Calculated properties

MnFe2Si [Fm-3m] / PBEsol+SOC / theoretical band gap Eg 0.00 eV
WMoRuRh [P4mm], 1 + 1 superlattice / r²SCAN / theoretical band gap Eg 0.00 eV
ZnGa2S4 [P-42m] / CAM-B3LYP / theoretical band gap Eg 5.88 eV
U2BiSbTe2 [P-4m2], 1/1 SL / PBEsol+SOC / theoretical band gap Eg 0.00 eV
ZrIn3 [I4/mmm] / TM / theoretical band gap Eg 0.00 eV
ordered Ta0.5Nb0.5Mo3 [P4/mmm], 1/1 SL / rSCAN / theoretical band gap Eg 0.00 eV
NaCuBrI [P3m1] / evGW0@PBEsol / theoretical band gap Eg 2.93 eV
PdPtAuZn [P4/mmm], 1 + 1 superlattice / HSE / theoretical band gap Eg 0.00 eV
YTaIr2Sb2 [Pmn21] / PBE0 / theoretical band gap Eg 2.20 eV
Nb2Mo2C3 [R-3m], 2 + 2 superlattice / r2SCAN+SOC / theoretical band gap Eg 0.00 eV
MgSnSi2O6, two-dimensional structure, bilayer, 0° twist, Sn atop Mg / MS1 / theoretical band gap Eg 1.65 eV
RuWO4 [P-421m], 2 + 2 superlattice / HSE / theoretical band gap Eg 0.89 eV
CuAgC4N6 [C2/m], 1/1 SL / rev-vdW-DF2 (remark: doubtful: it relaxed to a cell whose proportions differ from the given one's by over 8%) / theoretical band gap Eg 2.27 eV
SrC2 [C2/m] / DFT-LDA / theoretical band gap Eg 2.16 eV
ordered Cs0.5Rb0.5HTe [Pm], 1/1 SL / DFT-LDA / theoretical band gap Eg 2.12 eV
CdBr2, two-dimensional structure, bilayer, 180° twist, Br on top of Br / HSE06@PBE / theoretical band gap Eg 4.24 eV
SrCuSi2 [Cmcm] / HSE / theoretical band gap Eg 0.00 eV
wurtzite GaAs [P6_3mc] / HSE / theoretical band gap Eg 1.37 eV [observed: GaAs (cubic, F-43m): band gap 1.42 eV (direct)]
Ti2Ni [I4/mmm] / LAK / theoretical band gap Eg 0.00 eV
Hg5ZnS2Te4 [P3m1] / GGA-PBEsol / theoretical band gap Eg 0.00 eV
Mn2FeAl [P4/mmm] / AM05 / theoretical band gap Eg 0.00 eV
ordered Ba0.5Sr0.5CdSb2 [P4/nmm], 2/2 SL / r2SCAN+SOC / theoretical band gap Eg 0.00 eV
CrIr [Pmma] / TM / theoretical band gap Eg 0.00 eV
1T-SnSe2 [P-3m1] / DFT-LDA / theoretical band gap Eg 0.15 eV [observed: band gap 0.97 eV (CdI2 type, single crystal, 300 K, indirect, forbidden transitions, optical absorption edge)]